Computed values

At the DD-r²SCANH level, C5H8F4N2O in C2/c (under biaxial strain of +0.75% in the (001) plane) shows a computed direct band gap of 9.440 eV.